Computed values

Q: What does GGA-PBEsol give for Sn substituting for In (site 1 of 5) in In5Al2Sb7 in Cm (1 in 15) (remark: doubtful)?
A: The substitution energy is 0.56 eV.

Q: What does MACE-MPA-0 (machine-learned potential) give for Cd_Ag in AgCuAsO4 in I-4 (1 of 4 replaced)?
A: The substitution energy is -1.80 eV.

Q: What does PET-OMat-S (machine-learned potential) give for Fe substituting for Ni in LaIr3Ni2 in P6/mmm (1 in 12)?
A: The substitution energy is 0.44 eV.

Task: estimate the r2SCAN+rVV10 result for Mo_Sn in chalcopyrite ZnSnAs2 in I-42d (1 of 8 replaced).
Answer: substitution energy 1.69 eV

Task: estimate the r2SCAN+rVV10 result for Ga_Ge (site 2 of 2) in BeZnGe2N4 in I-4 (1 of 10 replaced).
Answer: substitution energy 1.18 eV

Q: What does LDA give for Zr_Hf in β-HfMo2O8 (1 of 4 replaced) (remark: doubtful: it includes the strain energy of another functional's geometry)?
A: The substitution energy is 0.26 eV.

Q: What does GGA-PBEsol give for Ti_Zr in Hf3Zr3VBi2 in P31m (1 of 9 replaced)?
A: The substitution energy is 0.56 eV.

Q: What does r²SCAN give for W_Re in NaReF6 in Fm-3m (1 of 4 replaced) (remark: doubtful: the run may have ended in a false, metastable or unconverged electronic or spin state)?
A: The substitution energy is -3.01 eV.

Q: What does GGA-PBEsol give for W_Si in orthorhombic SiSe2 (1 of 16 replaced) (remark: doubtful: it includes the strain energy of another functional's geometry)?
A: The substitution energy is 2.40 eV.

Q: What does MACE-MPA-0 (machine-learned potential) give for Y_Sc in ScAl2 in P63/mmc (1 of 12 replaced)?
A: The substitution energy is -0.01 eV.

Task: estimate the SevenNet-l3i5+D3(BJ) (machine-learned potential) result for Sn_Ti (site 2 of 3) in Li2Ti6O13 in C2/m (1 of 12 replaced).
Answer: substitution energy 4.62 eV

Q: What does optB86b-vdW give for La_Ba in BaRh3Ge2 in P6/mmm (1 of 6 replaced) (remark: doubtful: it includes the strain energy of another functional's geometry)?
A: The substitution energy is -0.96 eV.

Task: estimate the HSE06 result for Co_Rh in Ca2Rh3Pt in R-3m (1 of 12 replaced) (remark: doubtful: it includes the strain energy of another functional's geometry).
Answer: substitution energy 0.06 eV

Q: What does AM05 give for Y substituting for Ca (8-fold site) in Ca2Ir2GaSi in P4mm (1 in 8) (remark: doubtful: it includes the strain energy of another functional's geometry)?
A: The substitution energy is -0.42 eV.

Q: What does GGA-PBEsol give for Ge_As in Fr3Cu3As2 in R-3m (1 of 8 replaced)?
A: The substitution energy is 1.42 eV.

Task: estimate the HSE06+D3(BJ) result for Pb_Hf (13-fold site) in Hf3Te2 in I4/mmm (1 of 15 replaced).
Answer: substitution energy 2.15 eV

Q: What does SOGGA11 give for P substituting for Sb in Au7AgIn2Sb2 in I4/mmm (1 in 4)?
A: The substitution energy is 0.85 eV.

Task: estimate the r²SCAN result for Pt substituting for Ag (11-fold site) in Au2Ag7 in P-62m (1 in 21).
Answer: substitution energy -0.14 eV

Q: What does r²SCAN give for H substituting for O (site 3 of 4) in Zn3Ta2O8 in C2/c (1 in 16)?
A: The substitution energy is 5.63 eV.

Task: estimate the r²SCAN result for Mn_Sn in rocksalt SnTe in Fm-3m (1 of 16 replaced).
Answer: substitution energy -0.33 eV

Task: estimate the MS1 result for Rh substituting for Al in delafossite AgAlO2 in R-3m (1 in 13) (remark: doubtful: it includes the strain energy of another functional's geometry).
Answer: substitution energy 5.45 eV

Q: What does MACE-MPA-0 (machine-learned potential) give for Zn_In (site 3 of 3) in In3Ga3AlP7 in R3m (1 of 9 replaced)?
A: The substitution energy is -0.22 eV.

Q: What does r²SCAN give for As substituting for Bi in Sc5SnBi4 in I4/m (1 in 12)?
A: The substitution energy is -1.23 eV.

Q: What does r²SCAN give for O_S in In2S2Te in I41md (1 of 12 replaced)?
A: The substitution energy is -1.20 eV.

Q: What does r²SCAN give for Zn substituting for Al (site 3 of 3) in InAl3PAs3 in Pmm2 (1 in 12)?
A: The substitution energy is 1.39 eV.

Task: estimate the vdW-DF2 result for Zn_Ir (next to 1 Cr and 11 Ir) in CrIr8 in I4/mmm (1 of 24 replaced) (remark: doubtful: it includes the strain energy of another functional's geometry).
Answer: substitution energy 0.23 eV

Q: What does r²SCAN give for Ga substituting for In (next to 4 N) in In3AlN3P in P3m1 (1 in 12)?
A: The substitution energy is -0.66 eV.

Q: What does HSE06 give for Cl_N in V4N2PAs in P-6m2 (1 of 8 replaced)?
A: The substitution energy is 2.00 eV.

Task: estimate the GGA-PBEsol result for N_O (site 1 of 3) in Ruddlesden-Popper Sr3Fe2O7 (1 of 28 replaced).
Answer: substitution energy 4.02 eV

Q: What does SG4 give for Sb substituting for Bi in SrCuBi in P-6m2 (1 in 8)?
A: The substitution energy is -0.52 eV.

Q: What does SG4 give for Ta substituting for Ca (12-fold site) in Ca3Zn2Ga9 in C2/m (1 in 6) (remark: doubtful: it includes the strain energy of another functional's geometry)?
A: The substitution energy is 2.82 eV.

Task: estimate the r²SCAN result for H_O in ceria (CeO2) in Fm-3m (1 of 32 replaced).
Answer: substitution energy 3.51 eV